1. H-phase Ti2CS(11-20), thickness t = 7.9 Å: LDA average DOS within approximately ±0.2 eV of the Fermi level 0.496 states/eV per atom